Calculated properties

* Hg2CuSe3 [Imm2]: DFT-r2SCAN average volume per atom 25.9 Å3/atom
* Ga5Co6Fe [Cmmm]: DFT-r2SCAN average volume per atom 11.6 Å3/atom
* CsTlCaO3 [Cmcm]: DFT-r2SCAN average volume per atom 21.3 Å3/atom
* SnAl3Ca2 [R-3m]: DFT-r2SCAN average volume per atom 22.6 Å3/atom